Computed values

In2SbBi, (11-20) film, about 7 Å thick ({110} on the underlying cubic axes) | PBE | electron affinity: 4.14 eV